Within r²SCAN, orthorhombic Y₆CoNi [Pmc2₁] is found to have a resistivity times mean free path along worst axis of 66.9 ×10⁻¹⁶ Ω m² and a spin polarisation of current of 3 %.
Within r²SCAN, hexagonal PdCd₂Ga [P6₃/mmc] is found to have a resistivity times mean free path along worst axis of 30.8 ×10⁻¹⁶ Ω m².